Computed values

compound & space group & theory & enthalpy of formation [eV/atom] & lab value \\
\hline
monoclinic O1 Sn1 & P2$_{1}$/c, No. 14 & optB86b-vdW & -1.4 & O1 Sn1 (tetragonal, P4/nmm): formation enthalpy -286 kJ/mol \\
tetragonal Ba5 Cr2 La2 O11 & I4/mmm, No. 139 & r2SCAN+U & -3.0 & - \\
Mn4AsCl5 & P2/m & r2SCAN+U+rVV10 & -1.2 & - \\
Rb2NiP2 & Pnma & r2SCAN & -0.6 & - \\
cubic Al1 Co1 V1 Zr1 & F-43m, No. 216 & PBE & -0.3 & - \\
tetragonal O4 Th1 V1 & I4$_{1}$/amd, No. 141 & r2SCAN & -3.4 & - \\
ScMgMn6Ge5 & R3m & r2SCAN & -0.2 & - \\
tetragonal Mn2 Sb1 Te1 Tl1 & P4/nmm, No. 129 & r2SCAN & -0.3 & - \\
trigonal As2 O12 W3 & P31m, No. 157 & PBE & -1.9 & - \\
rhombohedral B2 H4 Sc3 & R-3m, No. 166 & PBE & -0.7 & - \\
monoclinic Cs2 Ga1 In1 Se4 & C2/m, No. 12 & r2SCAN+rVV10 & -1.1 & - \\
monoclinic Cr1 Li2 O3 & P2$_{1}$/m, No. 11 & r2SCAN+U & -2.2 & - \\
Ca2LaAg2 & P4/mbm & r2SCAN & -0.2 & - \\
orthorhombic O3 Pt1 Sr1 & Cmcm, No. 63 & r2SCAN & -1.7 & - \\
ideal β-cristobalite GeO2 & Fd-3m & HSE06 & -1.6 & GeO2 (phase not stated): formation enthalpy -580 kJ/mol (298 K) \\
NaBaBi & F-43m & PBE & -0.7 & - \\
trigonal Cl7 Ra1 Ta1 & P312, No. 149 & PBE & -1.7 & - \\
Sr2CoIrO6 & I4/m & r2SCAN & -2.0 & - \\
orthorhombic Au2 K4 Te1 & Cmmm, No. 65 & r2SCAN & -0.7 & - \\
monoclinic Cu1 Li5 O4 & C2/m, No. 12 & r2SCAN & -1.7 & - \\
monoclinic Na2 Ni3 O6 & C2/m, No. 12 & r2SCAN+U & -1.2 & - \\
triclinic Al2 Fe3 Ge3 & P-1, No. 2 & LDA & -0.3 & - \\
tetragonal Cu4 In1 Mn2 Sn1 & P4/mmm, No. 123 & r2SCAN & 0.0 & - \\
cubic Ba2 O6 Re1 Sm1 & Fm-3m, No. 225 & PBE & -2.6 & - \\
NaNi2H3S2O10 & C2/m & r2SCAN+U & -1.5 & - \\
hexagonal O6 Rb2 Sb1 Ta1 & P-6m2, No. 187 & r2SCAN & -2.2 & - \\
monoclinic Cl2 N2 S3 & P2$_{1}$, No. 4 & r2SCAN+rVV10 & 0.2 & - \\
CsC2N3 & Imm2 & r2SCAN+rVV10 & -0.1 & - \\
R-Nb$_{2}$O$_{5}$ & C2/m, No. 12 & HSE06 & -2.8 & Nb2O5 (phase not stated): formation enthalpy -455.2 kcal/mol (298 K, combustion calorimetry) \\
2H-TaSe$_{2}$ & P6$_{3}$/mmc, No. 194 & r2SCAN+rVV10 & -0.9 & - \\
orthorhombic In1 P2 Rb3 & Ibam, No. 72 & r2SCAN & -0.5 & - \\
Tl4Fe3Cl12 & I4/mmm & r2SCAN+U+rVV10 & -1.1 & - \\